Calculated properties

the reaction MoO2Br2(g) + 3 CH3CH2OH(g) → Mo(s) + 3 CH3CHO(g) + 2 HBr(g) + 2 H2O(g); r²SCAN+rVV10//rev-vdW-DF2 (remark: this method missed its lab check, putting depositions too far uphill); electronic reaction energy 3.55 eV; reaction free energy with each gas at 1 bar (200 °C) 1.01 eV; reaction free energy with each gas at 1 bar (300 °C) 0.57 eV; reaction free energy with each gas at 1 bar (400 °C) 0.14 eV
Ru(s) formation from Ru(PF3)5(g) and 5 (CH3)2NNH2(g) with 10 HCN(g), 5 PH3(g) and 15 HF(g) as by-products; RPBE//rev-vdW-DF2 (remark: this method missed its lab check, putting depositions too far uphill); electronic reaction energy 19.11 eV; reaction free energy with each gas at 1 bar (200 °C) -1.32 eV; reaction free energy with each gas at 1 bar (300 °C) -4.98 eV; reaction free energy with each gas at 1 bar (400 °C) -8.64 eV
reaction Ir(CH2CHCH2)3(g) + 3/2 Al(CH3)2Cl(g) → IrAl(s) + 1/2 AlCl3(g) + 3 CH3CHCH2(g) + 3/2 C2H2(g) + 3/2 H2(g); r²SCAN+rVV10//rev-vdW-DF2 (remark: this method missed its lab check, putting depositions too far uphill); electronic reaction energy 1.11 eV; reaction free energy with each gas at 1 bar (200 °C) -1.92 eV; reaction free energy with each gas at 1 bar (300 °C) -2.47 eV; reaction free energy with each gas at 1 bar (400 °C) -3.02 eV
reaction 5 MoO2Br2(g) + 8 SiCl4(g) + 21 H2(g) → Mo5Si3(s) + 5 SiBr2Cl2(g) + 22 HCl(g) + 10 H2O(g); rev-vdW-DF2 (remark: this method missed its lab check, putting depositions too far uphill); electronic reaction energy 9.43 eV; reaction free energy with each gas at 1 bar (200 °C) 7.75 eV; reaction free energy with each gas at 1 bar (300 °C) 7.00 eV; reaction free energy with each gas at 1 bar (400 °C) 6.30 eV
reaction Ni(dmap)2(g) + 2 SiH3Cl(g) → NiSi2(s) + 2 CH3N(CH3)CH2C(CH3)O(g) + 3 H2(g) + 2 HCl(g), dmap: 1-dimethylamino-2-propoxide; optB88-vdW//rev-vdW-DF2 (remark: this method missed its lab check, putting depositions too far uphill); electronic reaction energy 1.58 eV; reaction free energy with each gas at 1 bar (200 °C) -1.72 eV; reaction free energy with each gas at 1 bar (300 °C) -2.31 eV; reaction free energy with each gas at 1 bar (400 °C) -2.92 eV
reaction Ir(CH2CHCH2)3(g) + 21 N2O(g) → Ir(s) + 9 CO2(g) + 9/2 H2(g) + 21 N2(g) + 3 H2O(g); RPBE//rev-vdW-DF2 (remark: this method missed its lab check, putting depositions too far uphill); electronic reaction energy -51.45 eV; reaction free energy with each gas at 1 bar (200 °C) -63.67 eV; reaction free energy with each gas at 1 bar (300 °C) -65.86 eV; reaction free energy with each gas at 1 bar (400 °C) -68.10 eV
reaction Ru(acac)2(CO)2(g) + AlCl3(g) + 5/2 H2(g) → RuAl(s) + 2 CH3CCC(CH3)O(g) + 2 CO(g) + 3 HCl(g) + 2 H2O(g), acac: acetylacetonate; optB88-vdW//rev-vdW-DF2 (remark: this method missed its lab check, putting depositions too far uphill); electronic reaction energy 8.14 eV; reaction free energy with each gas at 1 bar (200 °C) 4.10 eV; reaction free energy with each gas at 1 bar (300 °C) 3.29 eV; reaction free energy with each gas at 1 bar (400 °C) 2.49 eV
reaction Ti(CH3CH(CH3)O)4(g) + 3/2 [AlI3]2(g) + 5/2 H2(g) → Al3Ti(s) + 4 CH3C(CH3)O(g) + 9 HI(g); RPBE//rev-vdW-DF2 (remark: this method missed its lab check, putting depositions too far uphill); electronic reaction energy 13.38 eV; reaction free energy with each gas at 1 bar (200 °C) 6.51 eV; reaction free energy with each gas at 1 bar (300 °C) 5.28 eV; reaction free energy with each gas at 1 bar (400 °C) 4.07 eV
reaction 3/2 Mo(s) + MoCl5(g) → 5/2 MoCl2(s); optB88-vdW//rev-vdW-DF2 (remark: this method missed its lab check, putting depositions too far uphill); electronic reaction energy -3.35 eV; reaction free energy with each gas at 1 bar (200 °C) -2.12 eV; reaction free energy with each gas at 1 bar (300 °C) -1.88 eV; reaction free energy with each gas at 1 bar (400 °C) -1.64 eV
reaction 5 TaF5(g) + 25/4 N2H4(g) → Ta5N6(s) + 13/4 N2(g) + 25 HF(g); rev-vdW-DF2 (remark: this method missed its lab check, putting depositions too far uphill); electronic reaction energy 11.26 eV; reaction free energy with each gas at 1 bar (200 °C) -0.29 eV; reaction free energy with each gas at 1 bar (300 °C) -2.39 eV; reaction free energy with each gas at 1 bar (400 °C) -4.53 eV
reaction 4 CoAl(s) + Co(Me-amd)2(g) → 4 AlN(s) + 5 Co(s) + 7/2 C(s) + 9/2 CH4(g), Me-amd: N,N'-dimethylacetamidinate; RPBE//rev-vdW-DF2 (remark: this method missed its lab check, putting depositions too far uphill); electronic reaction energy -9.75 eV; reaction free energy with each gas at 1 bar (200 °C) -11.52 eV; reaction free energy with each gas at 1 bar (300 °C) -11.81 eV; reaction free energy with each gas at 1 bar (400 °C) -12.09 eV
overall ALD reaction RhF6(g) + 3 HCHO(g) → Rh(s) + 3 CO(g) + 6 HF(g); RPBE//rev-vdW-DF2 (remark: this method missed its lab check, putting depositions too far uphill); electronic reaction energy -6.30 eV; reaction free energy with each gas at 1 bar (200 °C) -9.80 eV; reaction free energy with each gas at 1 bar (300 °C) -10.50 eV; reaction free energy with each gas at 1 bar (400 °C) -11.20 eV
reaction 1/4 Ni2Si(s) + SiHCl3(g) → 1/2 NiSi(s) + 3/4 SiCl4(g) + 1/2 H2(g); r²SCAN+rVV10//rev-vdW-DF2 (remark: not checked against measurements); electronic reaction energy -0.08 eV; reaction free energy with each gas at 1 bar (200 °C) -0.15 eV; reaction free energy with each gas at 1 bar (300 °C) -0.16 eV; reaction free energy with each gas at 1 bar (400 °C) -0.17 eV
the reaction Mo(N(CH3)2)4(g) + 2/3 Si3H8(g) → MoSi2(s) + 4 CH3NCH2(g) + 14/3 H2(g); rev-vdW-DF2 (remark: this method missed its lab check, putting depositions too far uphill); electronic reaction energy 1.31 eV; reaction free energy with each gas at 1 bar (200 °C) -3.80 eV; reaction free energy with each gas at 1 bar (300 °C) -4.69 eV; reaction free energy with each gas at 1 bar (400 °C) -5.60 eV
the reaction 2 Ni(Me-amd)2(g) + SiH2Cl2(g) → Ni2Si(s) + 3 HMe-amd(g) + CH3NCCH2(g) + HCN(g) + 2 HCl(g), HMe-amd: N,N'-dimethylacetamidine, Me-amd: N,N'-dimethylacetamidinate; RPBE//rev-vdW-DF2 (remark: this method missed its lab check, putting depositions too far uphill); electronic reaction energy 0.22 eV; reaction free energy with each gas at 1 bar (200 °C) -2.82 eV; reaction free energy with each gas at 1 bar (300 °C) -3.41 eV; reaction free energy with each gas at 1 bar (400 °C) -4.00 eV
reaction W(CH3)6(g) + 2 SiH2I2(g) → WSi2(s) + 6 CH3(g) + 4 HI(g); r²SCAN+rVV10//rev-vdW-DF2 (remark: this method missed its lab check, putting depositions too far uphill); electronic reaction energy 8.03 eV; reaction free energy with each gas at 1 bar (200 °C) 2.52 eV; reaction free energy with each gas at 1 bar (300 °C) 1.53 eV; reaction free energy with each gas at 1 bar (400 °C) 0.55 eV
reaction 27/2 NiSi(s) + NiCp(NO)(g) → 29/4 Ni2Si(s) + 1/4 Si3N4(s) + 1/2 SiO2(s) + 5 SiC(s) + 5/2 H2(g); r²SCAN+rVV10//rev-vdW-DF2 (remark: this method missed its lab check, putting depositions too far uphill); electronic reaction energy -9.80 eV; reaction free energy with each gas at 1 bar (200 °C) -10.59 eV; reaction free energy with each gas at 1 bar (300 °C) -10.66 eV; reaction free energy with each gas at 1 bar (400 °C) -10.72 eV